Computed values

as-grown diamond (C) with 10^20 cm⁻³ B doping (growth temperature 1700 °C); VASP (PBEsol with hybrid band edges); log10 of the holes per cm³: 18.22; log10 of the solubility per cm³: 19.76; supersaturation: 0.165 eV
CrB-type YSi [Cmcm]; r2SCAN meta-GGA; volume: 21.7 Å³/atom
defect chalcopyrite CdGa2S4 [I-4]; r²SCAN+U, scaled to measurement; energy of Mn²⁺'s emission from r2SCAN+U: 2.07 eV
AcB4O6N [Pmn2_1]; r2SCAN meta-GGA; density: 6.04 g/cm³; cohesive energy: 6.78 eV/atom
Pb3TiO6 [I4mm]; HSE06 hybrid DFT; calculated band gap: 2.40 eV
Th3RuIr2Sn3 (11-21) surface [P-62m]; r2SCAN meta-GGA; adsorption energy of whole CH4 in r2SCAN: -0.22 eV
HfZr2 (10-1) surface [C2/m]; r2SCAN meta-GGA; work function: 3.47 eV
ZnBe2O3 (150) surface [Cmc2_1]; r2SCAN meta-GGA; surface energy: 1.18 J/m2
RbNaAg2H4 [I-4]; r2SCAN meta-GGA; density: 4.46 g/cm³; cohesive energy: 2.17 eV/atom
Ti2Pt2In [P4/mbm], (100) surface; RPBE; energy of CH4's fragments side by side in RPBE: 0.01 eV
Σ5(310) symmetric tilt grain boundary of Ir with segregated Be and Zr; VASP (PBEsol); boundary energy: -0.206 J/m²; work of separation: 5.61 J/m²; boundary expansion: 1.26 Å
La6ThO10(O2) [P2/m]; r2SCAN meta-GGA; density: 6.70 g/cm³; cohesive energy: 6.83 eV/atom
Sc2Ti8As11 [P-6m2]; r2SCAN meta-GGA; magnetic moment: 0.00 μB/atom
Ni4Tl2As3 [R3m]; r2SCAN meta-GGA; formation energy: -0.12 eV/atom
Tl(BF4)F2 [P21/c], (001) surface; band alignment in G0W0 (on r²SCAN's bands); ionisation energy by G0W0: 12.77 eV; electron affinity by G0W0 at the most stable face: 7.71 eV
PbTiGeO6 [P312]; r²SCAN+rVV10; magnetic moment: 0.00 μB/atom
Ba2Ni2Ga3Ge [Cm]; r2SCAN meta-GGA; volume: 21.8 Å³/atom
BaCuP [P6_3/mmc]; DFT (PBE); formation energy: -0.78 eV/atom
CsIr2B2 [I4/mmm]; r²SCAN+rVV10; formation energy: -0.26 eV/atom
H/Ge2Si2/CN slab strained by +3% and hole-doped to 14.5×10¹² cm⁻²; our DFT code (LDA, charged gate); Stark shift of the gap: 19 meV
Mg2RuH6 [Fm-3m], start: r²SCAN; GW (G₀W₀@r²SCAN); calculated band gap: 4.74 eV
MoPt2-type WPt2; r2SCAN meta-GGA; density: 20.95 g/cm³; energy above competing phases: -75 meV/atom; cohesive energy: 6.79 eV/atom; states at Fermi level: 0.55 per eV per atom
LiNiGa2 (111) surface [Fm-3m], nonmagnetic calculation; r²SCAN+rVV10; surface energy: 1.18 J/m2
α-NaAlO2, neutral Al vacancy; r2SCAN meta-GGA; change of the net moment by a vacancy: 3 μB